Computed values

We ran optB88-vdW//rev-vdW-DF2 on Al(C2H5)3 adsorbed on Al-terminated RuAl(100) precovered with 2.5 Me-amd per nm² (1.61 nm² cell, Me-amd: N,N'-dimethylacetamidinate) (remark: the same calculation in rev-vdW-DF2 missed its lab check on clean surfaces; the clean surface's cell may differ in width) and found that its ΔΔE_ads vs. clean surface (positive = weaker binding) is 0.58 eV.
When a pair made of a Nb substitutional on Hf and an In substitutional on Hf in monoclinic HfO2 (charge -1, spin 1/2, about C1 symmetry, nucleus: Hf with 7 O at 2.05 to 2.25 Å, 3.4 Å from the atom with the most spin) is calculated with PBEsol on HSE06 geometries, the atomic spin population (Voronoi partitioning) is 0.013 electrons.
We ran DFT-HSE06 on interstitial carbon close to the interface of Al2O3 with the (0001) face of 4H-SiC (depth 4.4 Å in 4H-SiC, interface 1, (0001) Si-face 4H-SiC against Al2O3, 1 C + 2 Si coordinated (charge +2), 1 C + 3 Si coordinated (charge -2)) (remark: one site in one model) and found that its net magnetic moment (spin only) in charge state -1 is 1 Bohr magnetons, its nearest-neighbor distance of the C atom, to C, charge state -1 is 1.417 Å, its IAO charge on the carbon atom (q = -1) is -0.80 e and its Hirshfeld spin on the main spin-bearing atom, C, q = -1 is 0.36 Bohr magnetons.
We ran DFT-PBEsol on a random distribution of Mo on the Ta sublattice of Ta (Im-3m, #229) (6.0 defects per 100 lattice sites) and found that its shortest Mo–Mo distance is 2.78 Å, its d_min(Mo–Ta) is 2.74 Å and its shortest Ta–Ta distance is 2.77 Å.
We ran HSE06 ΔSCF on r2SCAN geometries on an In atom (with a share of the trapped electrons; neighbours O at 2.12, 2.19 and 2.23 Å; nearest metal Zn at 2.57 Å; 3.89 Å from the defect) at an O vacancy holding one H (charge -1; as H on metal; the missing O was bonded to 1 In and 3 Zn; nearest metals Zn at 1.7 Å, Zn at 1.9 Å, Zn at 2.0 Å, In at 2.4 Å and Zn at 3.6 Å) in a-InGaZnO (In:Ga:Zn = 1:1:4) (remark: not checked against measurements; a learned potential made the glass; it may ionize in a larger cell; metals trap two of the electrons, and in HSE06 such forms are almost never as stable as charge +1; includes a lasting rearrangement of the glass; without the cell's charged background, about 0.2 eV higher per unit of positive charge) and found that its In 3d core-level shift (CLS) from the mean In binding energy in the pristine film is -0.56 eV.
We ran RPBE//rev-vdW-DF2 on atomic Si adsorbed on Si-terminated Mo3Si(110) precovered with 17.7 Si per nm² (1.35 nm² cell) (remark: the same calculation in rev-vdW-DF2 missed its lab check on clean surfaces; the surface itself rearranges; the search may have missed a lower arrangement of the layer) and found that its formation energy relative to SiH4(g) and H2(g) is 0.02 eV and its ΔΔE_ads vs. clean surface (positive = weaker binding) is 0.32 eV.
When the gas-phase dissociative ionization e⁻ + Pt(CO)2(NMe3) → Pt(CO)(NMe3)⁺ + CO + 2 e⁻ is calculated with B2GP-PLYP-D3(BJ)//ωB97X-D3(BJ) (remark: not checked against measurements), the thermochemical reaction threshold ΔE(0 K) is 8.49 eV.
We ran rev-vdW-DF2 with HSE06 band edges on a Ba substitutional on Zn in ordered Mg0.5Zn0.5Se (P-4m2, #115) (atomically ordered alloy, each species in equilibrium with its pure elemental phase) (remark: not converged with the cell's size; not checked against measurements) and found that its formation energy with the Fermi level at midgap is -1.08 eV and its ground-state defect charge for E_F − E_V = E_g/2 is 0.00 e.
When a Ga atom (bonded to 5 O; to 4 O without the defect; 2.64 Å from the defect) at interstitial H (charge -1; as a hydroxyl; nearest metals Ga at 2.4 Å, In at 2.6 Å, Ga at 2.6 Å, Ga at 2.9 Å and In at 3.2 Å) in a-In-Ga-O (cation ratio In:Ga = 1:5) is calculated with HSE06 on r2SCAN geometries (remark: such values missed their lab check; a learned potential made the glass; metals trap two of the electrons, and in HSE06 such forms are almost never as stable as charge +1; includes a lasting rearrangement of the glass), the ⁷¹Ga quadrupolar coupling constant C_Q is 13.4 MHz.
We ran r2SCAN molecular dynamics on the recoil ejection of P from the surface of (110) face of InP with no adsorbed species (single recoil event of 6.791 eV, P knocked outward at 0° to the surface normal, starting 0.01 Å below the highest atom, 3 P-In bonds to the substrate, 1.47 nm² supercell at 0 K) and found that its attractive force drawing P back to the surface after 100.95 fs is 0.29 eV/Å.
When gaseous GeF(NH2)2 (name: diamidofluorogermanium) is calculated with binary-encounter-Bethe (BEB) theory on G0W0 levels//ωB97X-D3(BJ) (remark: this method missed its lab check), the maximum total electron ionization cross section σ_max is 9.89 Å².
When the reaction SiH3CH3* → CH3* + SiH3* on Si-terminated tetragonal MoSi2(112) precovered with 12.1 O per nm² (cell cross-section 1.24 nm^2) is calculated with optB88-vdW//rev-vdW-DF2 (remark: the same calculation in rev-vdW-DF2 missed its lab check on clean surfaces' barriers; the surface itself rearranges; the layer has a lower arrangement that the search missed; may include a further rebuilding of the surface; only an estimate, as no saddle converged), the E_TS − E_IS, with the adsorbed reactant as initial state is 1.44 eV.
When an O vacancy near the interface of HfO2 on In-terminated InP(001) (0.3 Å into the amorphous HfO2 from interface 1, the upper cation-terminated (001) face of InP against HfO2, at a site bonded to 1 Hf + 2 In) is calculated with HISS (remark: one site in one model; shallow levels aren't counted; includes a wider rearrangement of the stack; a lower structure may be missing), the energetically favoured charge state with E_F at the top of the InP valence band is 2 e and the favored charge state under n-type-limit conditions, E_F = E_C of InP is 0.00 e.
We ran rev-vdW-DF2 on the reaction Ru(EtCp)2* + H* → Ru(EtCp)* + EtCpH* on Ru(10-15) precovered with 11.8 H per nm² (1.69 nm² cell, EtCpH: 1-ethylcyclopentadiene) (remark: the barrier may be too low, as DFT didn't follow the whole path; DFT didn't follow the whole path) and found that its TS Ru···C distance (bond cleavage) is 2.18 Å, its TS C···H distance (bond formation) is 1.44 Å, its magnitude of the imaginary frequency at the transition state in the rigid-slab approximation is 751 cm⁻¹, its net Bader charge on the adsorbate in the activated complex is -0.37 e and its E_ZPE(TS) − E_ZPE(IS) is -0.05 eV.
We ran rev-vdW-DF2 on the band of the scissor of NH2 bonded to Si (one mode per cell) at the reacting site after the step N-H* + SiMe3(NMe2) → N-SiMe3* + HNMe2 on β-Si3N4(10-10) with 4.5 NH2/nm² and 4.5 NH/nm² (supercell cross-section 1.3 nm²) (remark: not checked against measurements; the product may have lower forms) and found that its IR intensity per cell from the dynamic dipole normal to the surface is 5.6 km/mol.
We ran DFT-HSE06 on a missing oxygen atom with 2 added hydrogen atoms near the interface of HfO2/SiO2 on Si0.75Ge0.25(001) strained to the lattice of Si (interface 1: top Si0.75Ge0.25(001) face/a-SiO2, site 2.8 Å into the SiO2) (remark: one site in one model; not checked against measurements) and found that its passivation reaction energy relative to H2 molecules, with the Fermi level at Si0.75Ge0.25 midgap (negative if exothermic) is -2.35 eV.
When Fe diffusing interstitially in zircon-type ZrSiO4 (path: the lowest for long-range travel along one line, charge +3) is calculated with DFT-PBEsol (remark: the supercell may bias an open shell's anisotropy; not checked against measurements), the slope of migration energy vs. tensile biaxial strain in the (001) plane is -40 meV/% and the strain coefficient of the migration energy under uniaxial tension along [100] is -19 meV/%.
When a Ga atom (neighbours O at 1.82, 1.84 and 1.87 Å; H at 1.53 Å; nearest metal Ga at 3.05 Å; 1.53 Å from the defect) at an O vacancy holding one H (charge -1; as H on metal; the missing O was bonded to 3 Ga; nearest metals Ga at 1.9 Å, Ga at 1.9 Å, Ga at 2.0 Å, Ga at 2.6 Å and Ga at 3.2 Å) in amorphous Ga2O3 is calculated with HSE06 ΔSCF on r2SCAN geometries (remark: not checked against measurements; a learned potential made the glass; metals trap two of the electrons; without the cell's charged background, about 0.2 eV higher per unit of positive charge), the Ga 2p core-level shift (CLS) from the mean Ga binding energy in the pristine film is -0.01 eV.
We ran LAK on r2SCAN geometries on an O atom (bonded to 2 Ga and 1 Zn; 3.59 Å from the defect) at an O vacancy (charge 0; the missing O was bonded to 1 Ga and 3 Zn; nearest metals Ga at 1.6 Å, Zn at 1.6 Å, Zn at 2.1 Å, Zn at 2.4 Å and Ga at 3.4 Å) in a-InGaZnO (In:Ga:Zn = 1:3:6) (remark: such values missed their lab check; a learned potential made the glass) and found that its electric quadrupole coupling constant C_Q of the O-17 nucleus is 3.67 MHz.
When the adsorbed product of the step O-AlMe2* + N2H4 → O-AlMe(NHNH2)* + CH4 (earlier: AlMe3 monomer binds at O-H and loses Me as CH4) on α-cristobalite SiO2(101) with 4.9 single silanols per nm² (coverage 0.61 per nm²) is calculated with r2SCAN on r2SCAN+rVV10 geometries (remark: the product may have lower forms), the ΔE_vac (adsorbate-covered minus adsorbate-free surface) is -0.56 eV.
When a Hf atom (bonded to 5 O at 2.01 to 2.13 Å; 2.3 Å from the defect's centre; 1.0 Å into the amorphous HfO2 from the interface) at an O vacancy (charge 0; 0.4 Å into the amorphous HfO2 from the interface) in a stack of amorphous HfO2 film on amorphous In3GaZn2O8 is calculated with r2SCAN ΔSCF on HSE06 geometries (remark: atoms' shifts narrowly missed their lab check; one small model of the interface; the frozen core made Hf's shifts 21% too large in test molecules), the Hf 4f BE shift (reference: mean peak position inside the amorphous HfO2, defect absent) is 0.08 eV.
When rock salt GaN with As on 2.08% of the anion sites (Ga48N47As cell at its equilibrium lattice parameters) is calculated with DFT-r2SCAN (remark: the same calculation in HSE06 missed its lab check), the calculated band gap (counting any defect levels) is 0.56 eV.
When gaseous Pt(MeCp)Me2 (name: dimethyl(methylcyclopentadienyl)platinum) is calculated with G0W0@ωB97X-D3(BJ)//ωB97X-D3(BJ) (remark: not checked against measurements), the E_B of occupied level 1 (numbered from the HOMO, degenerate levels grouped) is 6.9 eV, the E_B of occupied level 2 (numbered from the HOMO, degenerate levels grouped) is 8.2 eV, the E_B of occupied level 3 (numbered from the HOMO, degenerate levels grouped) is 8.6 eV, the E_B of occupied level 4 (numbered from the HOMO, degenerate levels grouped) is 8.7 eV, the E_B of occupied level 5 (numbered from the HOMO, degenerate levels grouped) is 9.0 eV and the E_B of occupied level 6 (numbered from the HOMO, degenerate levels grouped) is 9.3 eV.
When Mg on B's site next to a vacancy of N in h-BN (P63/mmc) (at the measured lattice, charge -2, atom: N with 2 B at 1.38 Å and 1 Mg at 1.92 Å, 1.9 Å from the defect) is calculated with r2SCAN ΔSCF (remark: such values missed their lab check), the N 1s core-level shift relative to the perfect crystal is -4.03 eV, the initial-state term of ΔE_B(N 1s) (defective minus perfect crystal) is -3.91 eV and the final-state term of the N 1s CLS (referenced to the defect-free bulk) is -0.12 eV.
When transition state 2 of the aqueous H3O⁺ acid hydrolysis cleaving Si-O in Si(OH)3-OSi(OH)2F, a cluster representing SiO2 (3 further explicit waters, etchant at 1 mol/L, associative path; at this point: 2 H transfers) is calculated with B3LYP-D4/C-PCM, the d(Si–O) for the bond to the leaving group is 1.825 Å and the imaginary frequency magnitude is 454 cm⁻¹.
We ran DFT-HSE06 on a pair made of the C vacancy and an Al substitutional on Si in 3C-SiC (F-43m, #216) (lowest-energy configuration for each charge state) (remark: not checked against measurements) and found that its relaxation volume of the defect with charge +1, electron chemical potential at the VBM is 1.5 Å^3, its relaxation volume for q = +1, E_F at the CBM is 1.1 Å^3, its ∂E^f/∂ε_biax, (001) plane, tensile ε > 0, q = +1, E_F = VBM is -29 meV/%, its strain derivative of the defect formation energy for uniaxial stress along [110] (tensile strain positive), charge state +1, E_F at the VBM, minimum over defect orientations is -23 meV/% and its maximum strain derivative of the defect formation energy over orientations, uniaxial tension along [110], charge state +1, Fermi level at the VBM is -7 meV/%.
When a tetragonal P4mm KNbO3(001) slab between two Ru-terminated RuAl(001) contacts held at the same potential (16 cation planes thick, ending in NbO2 below and KO above, CsCl-type RuAl strained to fit the film, abrupt single-domain model) is calculated with r2SCAN+rVV10 (remark: not checked against measurements; the electrode is strained by up to 5.8%; sensitive to the k-mesh; carriers spilled into the film in r2SCAN+rVV10, so barriers and fields reflect a pinned band edge, not the interface), the average electron barrier of the two contacts, poled up minus poled down is 0.23 eV.
We ran RPBE//rev-vdW-DF2 on the reaction PH2* → PH* + H* on Co/Si-terminated CoSi2(110) and found that its E_TS − E_IS, with the adsorbed reactant as initial state is 0.42 eV.
When an O atom (bonded to 1 In and 3 Ga; 3.78 Å from the defect) at interstitial H (charge -1; as H on metal; nearest metals In at 1.8 Å, In at 1.8 Å, Ga at 3.0 Å, Ga at 3.1 Å and In at 3.3 Å) in a-In-Ga-O (cation ratio In:Ga = 2:1) is calculated with DFT-r2SCAN (remark: such values missed their lab check; a learned potential made the glass; usually not the lowest form at this charge; the sign means little, as η is near 1), the electric quadrupole coupling constant C_Q of the O-17 nucleus is 1.99 MHz and the electric field gradient asymmetry parameter is 0.97.
When an O vacancy in amorphous In-W oxide (In:W = 14:1) (Fermi level at the conduction band minimum, against ½O2) is calculated with HISS (remark: a learned potential made the glass; not checked against measurements; single trapped electrons weren't searched, and may be lower in hybrids), the root-mean-square deviation of the formation energy from its site average, charge +2 is 0.52 eV.
We ran optB86b-vdW on r2SCAN geometries on an Ir substitutional on C in MoC (P-6m2, #187) (element-rich limits at μ_i = μ_i(pure element) or where a vacancy formation energy reaches zero, other compounds neglected) (remark: not checked against measurements; may not be converged with the cell's size) and found that its dissolution energy of Ir from bulk Ir (Mo-rich) is 6.36 eV and its dissolution energy of Ir from bulk Ir (C-rich) is 6.81 eV.
We ran transition-state theory on HSE06-D3(BJ)//r2SCAN+rVV10 on the reaction F* + H* → HF(g) (recombinative desorption) at the two atoms of one dimer (C-F and C-H) on otherwise H-covered diamond(001)-2×1 (periodic surface cell, 1.01 nm²) (remark: r2SCAN+rVV10 missed its lab check on barriers) and found that its common logarithm of the reaction rate constant over the barrier (s⁻¹) at T = 700 °C is -2.8, its common logarithm of the reaction rate constant over the barrier (s⁻¹) at T = 900 °C is 0.3 and its common logarithm of the reaction rate constant over the barrier (s⁻¹) at T = 1100 °C is 2.5.